Within DFT (PBEsol), ZrSiC2 (space group R3m) is found to have a density of 4.521 g cm⁻³, a mean nearest-neighbour (NN) spacing of 1.971 Å, a lattice constant a of 3.287 Å and a mean bond length between the Zr site and its 4 nearest neighbours of 2.144 Å.